| compound | space group | case | functional | remark | result |
|---|---|---|---|---|---|
| RhAu | No. 141 | - | PET-OMat-S (machine-learned potential) | - | softest optical mode frequency at q = 0 (negative if unstable) 116.6 1/cm |
| TiSn3S6Te2 | P3m1 | -4.5% uniaxial strain along [11-20] | rVV10 | without LO-TO splitting | maximum zone-center phonon frequency (no LO-TO splitting) 337 1/cm |
| TaNb5Co2 | No. 139 | - | r2SCAN | - | stiffness matrix element C33 285.5 GPa; stiffness matrix element C44 39.34 GPa; ν_H 0.401; v_L (polycrystal) 5.075 km/s; polycrystalline transverse sound velocity 2.065 km/s; elastic-constant Debye temperature T_D 275.9 K |
| Cs2GeClBr5 | No. 107 | - | PBEsol | - | calculated minimum direct energy gap 0.857 eV |
| MoPt2Cu | No. 123 | - | PBEsol | - | formation energy from the elements -0.3 eV/atom |
| Ti4HfC4 | No. 87 | - | optB88-vdW | - | DOS within ~0.2 eV of E_F 0.292 states/eV per atom |
| RbKAu4P2 | No. 82 | - | rMS-RPBEl | doubtful: it relaxed to a cell whose proportions differ from the given one's by over 8% | V/N 33 Å^3/atom |
| BaGaPO | No. 156 | - | PBEsol | - | formation energy from the elements -1.6 eV/atom |
| MgZnPb2Br8 | No. 12 | - | OFR2 | - | direction-averaged hole mass m_h (harmonic mean) 0.924 m0 |
| Li5Ga4 | No. 164 | - | MACE-MPA-0 (machine-learned potential) | - | formation energy from the elements -0.3 eV/atom |
| Zn4SeS2Te | No. 82 | - | PBEsol | - | softest optical mode frequency at q = 0 (negative if unstable) 70.10 1/cm; average high-frequency dielectric constant 7.265; n_∞ (orientational average) 2.695; birefringence Δn (n_e − n_o) 0.018 |
| B2AsN | No. 115 | - | LDA | - | V/N 9 Å^3/atom |